Computed values

According to MACE-MPA-0 (machine-learned potential), Ta₄Ti₄CN₇ [#38] has a volume of 10.2 Å³/atom.